Calculated properties

Calculations on Sc8Fe2Pt [C2/m, no. 12] with r2SCAN yield an electric field gradient V_zz at Fe of 1.25 ×10²¹ V/m² and a Fe-site field-gradient asymmetry parameter of 0.40.
Calculations on C7H20ClO2PSi2 [P-1] with r2SCAN+rVV10 yield an electric field gradient V_zz at P of -7.14 ×10²¹ V/m², a P-site field-gradient asymmetry parameter of 0.96, an electric field gradient V_zz at Cl of 24.6 ×10²¹ V/m², a Cl-site field-gradient asymmetry parameter of 0.02, a Cl NQCC (absolute value) of 48.7 MHz and a position of the highest-frequency peak in the chlorine NQR spectrum of 24.3 MHz.